Simulation summary

Sc2Zr3O9 in C2/m; r2SCAN+rVV10; E_form -3.5 eV/atom
Sc2GeO5 in C2/c; DFT (r2SCAN); E_form -3.1 eV/atom
Tl4SnI6 in Pbam; r2SCAN+rVV10; E_form -0.7 eV/atom
AgZnInTe3 in Cm; DFT (r2SCAN); E_form -0.4 eV/atom